Formula	Space group	Case	Method	Remark	Result
Si2GeN4	P21/m	substitutional carbon on the nitrogen site (site 2 of 4), 1 in every 16 substituted	PBE0@PBE	doubtful	net spin magnetisation per cell 1 μ_B
Co2PdNi2	I4mm	Pt substituting for Ni (next to 4 Co, 4 Ni and 4 Pd), 1 in 10	DFT (LDA)	-	electronic density of states near the Fermi level (within about 0.4 eV) 1.198 states/eV per atom; spin polarisation in the vicinity of the Fermi level -60.96 %; net spin magnetisation per cell 24.45 μ_B; maximum atom-resolved spin moment 1.736 μ_B